Simulation summary

Cd2Cr3IrS8 [R-3m] | r²SCAN | density: 5.09 g/cm³ | energy above competing phases: 14 meV/atom | cohesive energy: 4.00 eV/atom
MgNi2H3 [I4/mmm] | r²SCAN | density: 5.18 g/cm³ | energy above competing phases: 11 meV/atom | cohesive energy: 3.19 eV/atom | states at Fermi level: 0.18 per eV per atom
WFePt2 [P4/mmm] | r²SCAN | density: 17.98 g/cm³ | energy above competing phases: 185 meV/atom | cohesive energy: 6.10 eV/atom | states at Fermi level: 0.63 per eV per atom
CoNi7Si16H [I4mm], NSP calculation | r²SCAN | density: 4.87 g/cm³ | cohesive energy: 4.87 eV/atom | states at Fermi level: 0.297 per eV per atom